First-principles data

Q: What does non-SCC DFTB+LJ (tight binding) give for BN in P63/mmc (+3.6% biaxial strain in the (0001) plane, other dimensions held)?
A: The computed band gap is 3.38 eV.
In the lab, unstrained BN (h-BN, P63/mmc) shows a band gap of 5.9 eV (approximate).